WTa2Ti (space group C2, no. 5) / r²SCAN / calculated electronic band gap 0.00 eV